Computed values

crystal & symmetry & functional & wavelength (dip in reflectance) [nm] & reflectance (dip in reflectance) [%] \\
\hline
CoMn3 & #63 & r²SCAN & 740 & 52 \\
Cu3GaS4 & #121 & r²SCAN & 590 & 2 \\
CuGa3Y2 & #156 & r²SCAN & 400 & 45 \\
AgGeS2 & #31 & r²SCAN & 430 & 24 \\